Simulation summary

## ordered Ba0.2Ca0.8Mg [P4/mmm]
r2SCAN meta-GGA results
wavelength of the reflectance dip: 390 nm
reflectivity at the dip wavelength: 53 %

## CGeLaRu2 [Cmcm]
r2SCAN meta-GGA results
wavelength of the reflectance dip: 550 nm
reflectivity at the dip wavelength: 45 %

## As2CuRhSr [I-4m2]
r2SCAN meta-GGA results
wavelength of the reflectance dip: 480 nm
reflectivity at the dip wavelength: 33 %

## BaAl3 [P63/mmc]
r2SCAN meta-GGA results
wavelength of the reflectance dip: 430 nm
reflectivity at the dip wavelength: 53 %

## AgCTiZr2 [P4/mmm]
r2SCAN meta-GGA results
wavelength of the reflectance dip: 670 nm
reflectivity at the dip wavelength: 45 %

## La4RhAg3 [P4/mmm]
r2SCAN meta-GGA results
wavelength of the reflectance dip: 640 nm
reflectivity at the dip wavelength: 45 %

## AlBaPdPt [R3m]
r2SCAN meta-GGA results
wavelength of the reflectance dip: 470 nm
reflectivity at the dip wavelength: 42 %

## BaNiRhSb2 [I-4m2]
r2SCAN meta-GGA results
wavelength of the reflectance dip: 400 nm
reflectivity at the dip wavelength: 30 %

## AgGe3Pt4Sr2 [P-4m2]
r2SCAN meta-GGA results
wavelength of the reflectance dip: 480 nm
reflectivity at the dip wavelength: 40 %

## PdSe2 [R-3m]
r²SCAN+rVV10 results
wavelength of the reflectance dip: 720 nm
reflectivity at the dip wavelength: 52 %

## Ca2Ge2RhRu [P-4m2]
r2SCAN meta-GGA results
wavelength of the reflectance dip: 430 nm
reflectivity at the dip wavelength: 38 %

## MgYZn4 [P6/mmm]
r2SCAN meta-GGA results
wavelength of the reflectance dip: 580 nm
reflectivity at the dip wavelength: 45 %

## As4CaCu6 [I4/mmm]
r2SCAN meta-GGA results
wavelength of the reflectance dip: 500 nm
reflectivity at the dip wavelength: 34 %

## Y4ScMg [P4/mmm]
r2SCAN meta-GGA results
wavelength of the reflectance dip: 540 nm
reflectivity at the dip wavelength: 49 %

## ordered Hf0.5Zr0.5Pd [Pmc21]
r2SCAN meta-GGA results
wavelength of the reflectance dip: 400 nm
reflectivity at the dip wavelength: 37 %

## MgPdRhSc [F-43m]
r2SCAN meta-GGA results
wavelength of the reflectance dip: 410 nm
reflectivity at the dip wavelength: 34 %

## Cu2Se3S [Pm]
r2SCAN meta-GGA results
wavelength of the reflectance dip: 620 nm
reflectivity at the dip wavelength: 22 %

## Sc8P3NSe4 [R-3m]
r2SCAN meta-GGA results
wavelength of the reflectance dip: 730 nm
reflectivity at the dip wavelength: 22 %

## ordered CuTe0.5S0.5 [P-4m2]
r2SCAN meta-GGA results
wavelength of the reflectance dip: 400 nm
reflectivity at the dip wavelength: 8 %

## La6MgIn5 [Cmmm]
r2SCAN meta-GGA results
wavelength of the reflectance dip: 620 nm
reflectivity at the dip wavelength: 55 %

## Sc2RhCu [Pmma]
r2SCAN meta-GGA results
wavelength of the reflectance dip: 410 nm
reflectivity at the dip wavelength: 29 %

## Hf2MgRh4Sn [R-3m]
r2SCAN meta-GGA results
wavelength of the reflectance dip: 530 nm
reflectivity at the dip wavelength: 37 %

## LaPd2SnAs [P4/nmm]
r2SCAN meta-GGA results
wavelength of the reflectance dip: 400 nm
reflectivity at the dip wavelength: 37 %

## Mg5Pd6Sn [Cmmm]
r2SCAN meta-GGA results
wavelength of the reflectance dip: 410 nm
reflectivity at the dip wavelength: 38 %

## ScHfRuIr [F-43m]
r2SCAN meta-GGA results
wavelength of the reflectance dip: 420 nm
reflectivity at the dip wavelength: 38 %

## Ag6Ba2In [P-3m1]
r2SCAN meta-GGA results
wavelength of the reflectance dip: 460 nm
reflectivity at the dip wavelength: 58 %

## Fe3Sb [Fm-3m]
r2SCAN meta-GGA results
wavelength of the reflectance dip: 510 nm
reflectivity at the dip wavelength: 42 %

## C15 NpFe2 [Fd-3m]
r2SCAN meta-GGA results
wavelength of the reflectance dip: 450 nm
reflectivity at the dip wavelength: 55 %

## LaRuAl5 [P4/mmm]
r2SCAN meta-GGA results
wavelength of the reflectance dip: 580 nm
reflectivity at the dip wavelength: 45 %

## Au2In3RhY3 [P-62m]
r2SCAN meta-GGA results
wavelength of the reflectance dip: 440 nm
reflectivity at the dip wavelength: 41 %

## B2 MgY [Pm-3m]
r2SCAN meta-GGA results
wavelength of the reflectance dip: 510 nm
reflectivity at the dip wavelength: 51 %

## YNi3Ga2 [P6/mmm]
r2SCAN meta-GGA results
wavelength of the reflectance dip: 720 nm
reflectivity at the dip wavelength: 61 %